{"formula": "one Mn atom on free-standing pristine graphene sheet under 4% biaxial tension", "case": "where the atom settles on the sheet", "xc": "r²SCAN+rVV10", "remark": "this method missed its lab check", "d⊥ from the sheet mid-plane [angstrom]": 2.02}
{"formula": "Rh adatom on a free-standing 1H-TaS2 monolayer with a V_S2 column vacancy (top and bottom S of the same column missing)", "case": "where the atom settles on the sheet", "xc": "rev-vdW-DF2", "remark": "the same calculation in r2SCAN+rVV10 missed its lab check", "d⊥ from the sheet mid-plane [angstrom]": 1.19}
{"formula": "single Zn atom on freestanding pristine monolayer 1H-MoS2", "case": "at the saddle point for penetration through the sheet", "xc": "r²SCAN+rVV10", "d⊥ from the sheet mid-plane [angstrom]": 0.36, "q_Bader(Zn) [e]": 0.61, "Hirshfeld spin moment of Zn [Bohr magnetons]": 0.00, "net spin magnetization [Bohr magnetons]": 0, "shortest zinc–sulfur distance [angstrom]": 2.19, "shortest zinc–molybdenum distance [angstrom]": 2.43}
{"formula": "one Na atom adsorbed on free-standing monolayer h-BN perforated by a six-atom (one-ring) hole", "case": "where the atom settles on the sheet", "xc": "r²SCAN+rVV10", "remark": "this method missed its lab check", "d⊥ from the sheet mid-plane [angstrom]": 0.00}
{"formula": "free-standing h-BN monolayer with one B vacancy and one Mo adatom, at 2% biaxial tensile strain", "case": "at the saddle point for penetration through the sheet", "xc": "r²SCAN+rVV10", "d⊥ from the sheet mid-plane [angstrom]": 0.03, "q_Bader(Mo) [e]": 1.51, "Hirshfeld spin moment of Mo [Bohr magnetons]": 2.35, "net spin magnetization [Bohr magnetons]": 3, "shortest molybdenum–nitrogen distance [angstrom]": 1.87, "energy required to deform the sheet [eV]": 1.04}
{"formula": "one Na atom on a free-standing graphene monolayer with a divacancy and 4 substitutional N at its rim", "case": "at the saddle point for penetration through the sheet", "xc": "r²SCAN+rVV10", "d⊥ from the sheet mid-plane [angstrom]": 0.00, "q_Bader(Na) [e]": 0.84, "shortest sodium–nitrogen distance [angstrom]": 2.04, "energy required to deform the sheet [eV]": 0.50}
{"formula": "one Zn atom on free-standing monolayer 1T-SnS2 with two S vacancies, one in each face and as close as they can be", "case": "at the transition state for passing through", "xc": "r²SCAN+rVV10", "d⊥ from the sheet mid-plane [angstrom]": 0.38, "q_Bader(Zn) [e]": 0.29, "Hirshfeld spin moment of Zn [Bohr magnetons]": 0.00, "net spin magnetization [Bohr magnetons]": 0, "shortest zinc–tin distance [angstrom]": 2.45, "energy required to deform the sheet [eV]": 1.95}
{"formula": "one Re atom on free-standing graphene with a divacancy", "case": "at the transition state for passing through", "xc": "r²SCAN+rVV10", "d⊥ from the sheet mid-plane [angstrom]": 0.08, "q_Bader(Re) [e]": 1.38, "Hirshfeld spin moment of Re [Bohr magnetons]": 0.97, "net spin magnetization [Bohr magnetons]": 1, "shortest rhenium–carbon distance [angstrom]": 1.89, "energy required to deform the sheet [eV]": 3.18}
{"formula": "Bi adatom on a free-standing 1H-MoSe2 monolayer with two neighbouring V_Se2 column vacancies, top and bottom Se missing in each", "case": "at the saddle point for penetration through the sheet", "xc": "r²SCAN+rVV10", "d⊥ from the sheet mid-plane [angstrom]": 0.00, "q_Bader(Bi) [e]": -0.22, "Hirshfeld spin moment of Bi [Bohr magnetons]": 0.02, "net spin magnetization [Bohr magnetons]": 1, "shortest bismuth–molybdenum distance [angstrom]": 2.61, "energy required to deform the sheet [eV]": 3.28}
{"formula": "Sn adatom on a free-standing 1H-WS2 monolayer with two neighbouring V_S2 column vacancies, top and bottom S missing in each", "case": "at the saddle point for penetration through the sheet", "xc": "r²SCAN+rVV10", "d⊥ from the sheet mid-plane [angstrom]": 0.00, "q_Bader(Sn) [e]": -0.06, "Hirshfeld spin moment of Sn [Bohr magnetons]": 0.00, "net spin magnetization [Bohr magnetons]": 0, "shortest tin–tungsten distance [angstrom]": 2.49, "energy required to deform the sheet [eV]": 5.00}
{"formula": "single Sc atom on freestanding pristine monolayer 1H-NbS2", "case": "where the atom settles on the sheet", "xc": "rev-vdW-DF2", "remark": "the same calculation in r2SCAN+rVV10 missed its lab check", "d⊥ from the sheet mid-plane [angstrom]": 2.67}
{"formula": "one Ni atom on free-standing pristine graphene sheet under 4% biaxial tension", "case": "where the atom settles on the sheet", "xc": "r²SCAN+rVV10", "remark": "this method missed its lab check", "d⊥ from the sheet mid-plane [angstrom]": 1.44}
{"formula": "single Sn atom on freestanding pristine monolayer 1T-PtS2", "case": "at its most stable site", "xc": "r²SCAN+rVV10", "d⊥ from the sheet mid-plane [angstrom]": 0.87, "q_Bader(Sn) [e]": 1.54, "Hirshfeld spin moment of Sn [Bohr magnetons]": 0.00, "net spin magnetization [Bohr magnetons]": 0, "shortest tin–sulfur distance [angstrom]": 2.41, "shortest tin–platinum distance [angstrom]": 2.46}
{"formula": "one W adatom on a free-standing one-layer h-BN sheet with a single B vacancy whose 3 rim atoms are O in place of the host atoms", "case": "where the atom settles on the sheet", "xc": "r²SCAN+rVV10", "remark": "this method missed its lab check", "d⊥ from the sheet mid-plane [angstrom]": 2.54}
{"formula": "one Ag atom on free-standing pristine monolayer 1T-TiS2", "case": "at the transition state for passing through", "xc": "r²SCAN+rVV10", "d⊥ from the sheet mid-plane [angstrom]": 0.18, "q_Bader(Ag) [e]": 0.27, "Hirshfeld spin moment of Ag [Bohr magnetons]": 0.01, "net spin magnetization [Bohr magnetons]": 0.98, "shortest silver–sulfur distance [angstrom]": 2.38, "shortest silver–titanium distance [angstrom]": 2.48}
{"formula": "single Li atom on free-standing graphene with a six-atom vacancy (one ring removed) whose 6 edge atoms are each terminated by one F", "case": "where the atom settles on the sheet", "xc": "r²SCAN+rVV10", "remark": "this method missed its lab check", "d⊥ from the sheet mid-plane [angstrom]": 0.01}